Simulation summary

Within r²SCAN+rVV10, Tl4SeCl2 (I-42d) is found to have an electron effective mass m* of 0.33 m₀. Within r2SCAN, Pb2ScSbO6 (R3) is found to have an electron effective mass m* of 0.97 m₀.